[DLPNO-CCSD(T)/CBS//B3LYP-D4 plus ωB97M-V/SMD solvation] the aqueous cleavage of the Si-Si bond of Si(SiH3)(OH)2-SiH3 (a cluster model of silicon) by F⁻, 4 further explicit waters, etchant at 1 mol/L, associative path (remark: this method missed its lab check): reactant-complex free energy at 25 °C, referenced to the free reactants = 12.5 kJ mol⁻¹, ΔG‡(TS1) vs. separated reactants (Si–F formation, 25 °C) = 45.5 kJ mol⁻¹, relative Gibbs energy of intermediate 1 (adduct, 25 °C, separated reactants = 0) = 27.8 kJ mol⁻¹, ΔG_TS2 (Si-Si breaking, T = 25 °C, relative to the free reactants) = 45.4 kJ mol⁻¹, second-intermediate free energy referenced to the free reactants (bond broken, entering group bonded to the centre, 25 °C) = 26.0 kJ mol⁻¹, ΔG(separated reactants → product complex) at 25 °C = -83.6 kJ mol⁻¹
[LC-ωPBE-D3(BJ)/SMD//B3LYP-D4] cleavage of the Si–N bond of the silicon nitride cluster model SiF3-NHSiH3 by H3PO4 in aqueous solution, 2 extra explicit H2O, [etchant] = 1 M, associative pathway (remark: this method missed its lab check): reactant-complex free energy at 25 °C, referenced to the free reactants = 27.0 kJ mol⁻¹, relative Gibbs energy of intermediate 1 (adduct, 25 °C, separated reactants = 0) = 3.7 kJ mol⁻¹, free energy of the hydrogen-transfer transition state TS2 with respect to the isolated reactants at 25 °C = 17.1 kJ mol⁻¹, ΔG(separated reactants → adduct Int2) at 25 °C = -14.5 kJ mol⁻¹, ΔG(separated reactants → product complex) at 25 °C = -47.4 kJ mol⁻¹
[ωB97M-V/C-PCM//B3LYP-D4] Si-Si bond cleavage in Si(OH)3-SiH2F (a cluster model of silicon) by OH⁻ in aqueous solution, 3 extra explicit H2O, [etchant] = 1 M, associative pathway (remark: this method missed its lab check): reactant-complex free energy at 25 °C, referenced to the free reactants = -25.8 kJ mol⁻¹, relative Gibbs energy of TS1 (Si-O bond forming and H transfer, 25 °C, separated reactants taken as zero) = 21.1 kJ mol⁻¹, relative Gibbs energy of intermediate 1 (adduct, 25 °C, separated reactants = 0) = -5.4 kJ mol⁻¹, ΔG_TS2 (Si-Si breaking, T = 25 °C, relative to the free reactants) = 7.7 kJ mol⁻¹, second-intermediate free energy referenced to the free reactants (bond broken, entering group bonded to the centre, 25 °C) = -40.2 kJ mol⁻¹, relative Gibbs energy of the third transition state (hydrogen transfer, 25 °C, separated reactants = 0) = -33.2 kJ mol⁻¹
[ωB97M-V/SMD//B3LYP-D4] aqueous cleavage of the Si-O bond of SiF3-OAl(OH)3⁻ (a cluster model of a silicate of Al) by F⁻, 3 extra explicit H2O, [etchant] = 1 M, associative pathway (remark: this method missed its lab check; continuum solvation is poor at so high a charge; includes the metal's uptake of water; the metal may hold too few waters; forms with a further bridge, which can be much lower, were left out): reactant-complex free energy at 25 °C, referenced to the free reactants = 36.8 kJ mol⁻¹, relative Gibbs energy of intermediate 1 (adduct, 25 °C, separated reactants = 0) = 1.7 kJ mol⁻¹, G_rel(TS2) at 25 °C (Si–O bond making, isolated reactants = 0) = 30.9 kJ mol⁻¹, ΔG(separated reactants → adduct Int2) at 25 °C = 23.1 kJ mol⁻¹, ΔG(separated reactants → TS3) at 25 °C with 2 H transfers in TS3 = 48.3 kJ mol⁻¹, free energy of adduct intermediate IM3 with respect to the isolated reactants at 25 °C = 8.9 kJ mol⁻¹
[LC-ωPBE-D3(BJ)/SMD//B3LYP-D4] the aqueous oxidation of the Si-Si bond of Si(OH)-Si at a corner of a ten-atom cage cut from silicon and capped with H, as on a (111) face (a cluster model of silicon) by peracetic acid with HF, 3 further explicit waters, etchant at 1 mol/L, its parts already together, multistep oxidation (remark: this method missed its lab check): reactant-complex free energy at 25 °C, referenced to the free reactants = 12.0 kJ mol⁻¹, ΔG(separated reactants → TS1) for Si-O formation with 2 H transfers at 25 °C = 80.6 kJ mol⁻¹, ΔG(INT) vs. separated reactants (adduct, 25 °C) = 68.2 kJ mol⁻¹, Gibbs free energy of TS2 (Si–O bond formation, Si–Si and O–O bond cleavage) relative to the separated reactants at 25 °C = 106.2 kJ mol⁻¹, ΔG(separated reactants → product complex) at 25 °C = -480.9 kJ mol⁻¹
[ωB97M-V/C-PCM//B3LYP-D4] the aqueous cleavage of the Si-N bond of SiF3-NHCH3 (a cluster model of SiCN) by HF, 3 further explicit waters, etchant at 1 mol/L, associative path (remark: this method missed its lab check): reactant-complex free energy at 25 °C, referenced to the free reactants = 28.3 kJ mol⁻¹, ΔG(separated reactants → TS1) for Si-F formation with 2 H transfers at 25 °C = 35.6 kJ mol⁻¹, relative Gibbs energy of intermediate 1 (adduct, 25 °C, separated reactants = 0) = 12.4 kJ mol⁻¹, ΔG(separated reactants → adduct Int2) at 25 °C = -62.2 kJ mol⁻¹, ΔG‡ for Si-O bond formation via TS3 measured from the separated reactants at 25 °C = -49.1 kJ mol⁻¹, free energy of adduct intermediate IM3 with respect to the isolated reactants at 25 °C = -81.3 kJ mol⁻¹
[r2SCAN-D4/SMD//B3LYP-D4] aqueous hydrolysis of the silicon model compound SiF3-SiH2F at the Si-Si bond, 3 additional explicit water molecules, pure water, associative mechanism (remark: this method missed its lab check): reactant-complex free energy at 25 °C, referenced to the free reactants = 0.6 kJ mol⁻¹, relative Gibbs energy of TS1 (Si-O bond forming and H transfer, 25 °C, separated reactants taken as zero) = 40.8 kJ mol⁻¹, ΔG(INT) vs. separated reactants (adduct, 25 °C) = -5.7 kJ mol⁻¹, G(TS2) − G(separated reactants) for Si–Si breaking with 3 H transfers at 25 °C = 77.9 kJ mol⁻¹, ΔG(separated reactants → product complex) at 25 °C = -109.1 kJ mol⁻¹
[PBE0-D3(BJ)/SMD//B3LYP-D4] the aqueous cleavage of the Al-As bond of Al(OH)2(H2O)-AsH2 (a cluster model of AlAs) by water, 3 further explicit waters, in pure water, hydrolysis (remark: this method missed its lab check; includes the metal's uptake of water; the metal may hold too few waters): reactant-complex free energy at 25 °C, referenced to the free reactants = -21.7 kJ mol⁻¹, Gibbs energy of the first transition state relative to the separated reactants, Al-As breaks, 25 °C = 20.3 kJ mol⁻¹, Gibbs energy of the intermediate with respect to the separated reactants at 25 °C, broken-bond species with no new non-water group on the metal = 6.0 kJ mol⁻¹, ΔG(separated reactants → product complex) at 25 °C = -78.2 kJ mol⁻¹
[DLPNO-CCSD(T)/CBS//B3LYP-D4 plus ωB97M-V/SMD solvation] HF-assisted [BF3-F]⁻ + H2O reaction (B–F bond cleavage, aqueous), explicit solvation by 3 extra waters, 1 molar etchant, direct channel, not via an adduct (remark: this method missed its lab check): reactant-complex free energy at 25 °C, referenced to the free reactants = 28.6 kJ mol⁻¹, free energy of activation for B–O bond formation with B–F bond cleavage and 3 hydrogen transfers at 25 °C, measured from the isolated reactants = 144.6 kJ mol⁻¹, ΔG(separated reactants → product complex) at 25 °C = 56.2 kJ mol⁻¹
[PBE0-D3(BJ)/SMD//B3LYP-D4] the aqueous cleavage of the Hf-O bond of Hf(OH)3-OZr(OH)3 (a cluster model of doped or mixed HfO2) by water, 3 further explicit waters, in pure water, hydrolysis (remark: this method missed its lab check; includes the metal's uptake of water; the metal may hold too few waters; forms with a further bridge, which can be much lower, were left out): reactant-complex free energy at 25 °C, referenced to the free reactants = -71.1 kJ mol⁻¹, activation free energy ΔG‡ for breaking the Hf-O bond at 25 °C (referenced to infinitely separated reactants) = -23.5 kJ mol⁻¹, ΔG(separated reactants → product complex) at 25 °C = -43.3 kJ mol⁻¹
[ωB97M-V/SMD//B3LYP-D4] Si-O bond breaking in Si(CH2Cl)(CH3)2-OSiH3 by acid hydrolysis with aqueous H3O⁺, as a cluster model of a silylated oxide or low-k film, explicit solvation by 3 extra waters, 1 molar etchant, direct channel, not via an adduct (remark: this method missed its lab check; probably too high, as the hydronium must stay beside the bond): reactant-complex free energy at 25 °C, referenced to the free reactants = 35.8 kJ mol⁻¹, free-energy level of the transition state relative to the separated reactants, Si-O bond making with Si-O scission and H transfer, 25 °C = 96.9 kJ mol⁻¹, ΔG(separated reactants → product complex) at 25 °C = 53.5 kJ mol⁻¹
[ωB97M-V/SMD//B3LYP-D4] breaking of the Ti-O bond in a cluster model of TiO2, Ti(OH)3-OTi(OH)3, on reaction with OH⁻ in the aqueous phase, no explicit water beyond the model, etchant concentration 1 mol·L⁻¹, hydrolysis mechanism (remark: this method missed its lab check; includes the metal's uptake of water; the metal may hold too few waters; with so few waters the separated reactants lie too high, so the etchant seems too reactive; forms with a further bridge, which can be much lower, were left out): reactant-complex free energy at 25 °C, referenced to the free reactants = -89.9 kJ mol⁻¹, activation free energy ΔG‡ for breaking the Ti-O bond at 25 °C (referenced to infinitely separated reactants) = -58.6 kJ mol⁻¹, ΔG(separated reactants → product complex) at 25 °C = -68.3 kJ mol⁻¹
[DLPNO-CCSD(T)/CBS//B3LYP-D4 plus ωB97M-V/SMD solvation] the aqueous cleavage of the In-As bond of In(OH)2(H2O)-AsH2 (a cluster model of InAs) by water, 3 further explicit waters, in pure water, hydrolysis (remark: this method missed its lab check; includes the metal's uptake of water; the metal may hold too few waters): reactant-complex free energy at 25 °C, referenced to the free reactants = -0.4 kJ mol⁻¹, G_rel(TS2) at 25 °C (In–As bond rupture, isolated reactants = 0) = 52.8 kJ mol⁻¹, ΔG(separated reactants → product complex) at 25 °C = 41.1 kJ mol⁻¹
[ωB97M-V/SMD//B3LYP-D4] F⁻ attack on a Si(OH)2F-OSi(OH)3 cluster representing SiO2 with Si–O bond rupture in aqueous medium, 4 extra explicit H2O, [etchant] = 1 M, associative pathway (remark: this method missed its lab check): reactant-complex free energy at 25 °C, referenced to the free reactants = -12.9 kJ mol⁻¹, ΔG‡(TS1) vs. separated reactants (Si–F formation, 25 °C) = 11.7 kJ mol⁻¹, ΔG(INT) vs. separated reactants (adduct, 25 °C) = -15.5 kJ mol⁻¹, G_rel(TS2) at 25 °C (Si–O bond rupture, isolated reactants = 0) = 46.7 kJ mol⁻¹, ΔG(separated reactants → product complex) at 25 °C = -5.1 kJ mol⁻¹
[ωB97M-V/SMD//B3LYP-D4] wet chemical oxidation of the Si-Ge bond in SiGe (cluster model Si(GeH3)(OH)2-GeH3) by aqueous H2O2, explicit solvation by 2 extra waters, 1 molar etchant, oxidation in more than one elementary step (remark: this method missed its lab check): reactant-complex free energy at 25 °C, referenced to the free reactants = 17.3 kJ mol⁻¹, ΔG(separated reactants → TS1) for Si-O formation with 2 H transfers at 25 °C = 101.0 kJ mol⁻¹, ΔG(INT) vs. separated reactants (adduct, 25 °C) = 71.4 kJ mol⁻¹, G(TS2) − G(separated reactants) at 25 °C (TS2: Ge–O formation, Si–Ge and O–O cleavage, H transfer) = 86.8 kJ mol⁻¹, ΔG(separated reactants → product complex) at 25 °C = -458.8 kJ mol⁻¹
[LC-ωPBE-D3(BJ)/SMD//B3LYP-D4] aqueous Si-O hydrolysis of low-k OSG (cluster model Si(CH3)2(OH)-OH), 3 additional explicit water molecules, pure water, associative mechanism (remark: this method missed its lab check): reactant-complex free energy at 25 °C, referenced to the free reactants = 12.9 kJ mol⁻¹, ΔG(separated reactants → TS1) for Si-O formation with 3 H transfers at 25 °C = 128.3 kJ mol⁻¹, relative Gibbs energy of intermediate 1 (adduct, 25 °C, separated reactants = 0) = 122.0 kJ mol⁻¹, ΔG(separated reactants → adduct Int2) at 25 °C = 137.9 kJ mol⁻¹, free energy of adduct intermediate IM3 with respect to the isolated reactants at 25 °C = 123.1 kJ mol⁻¹, TS4 free energy relative to the separate reactants at 25 °C (Si-O breaks, 3 H transfers) = 127.6 kJ mol⁻¹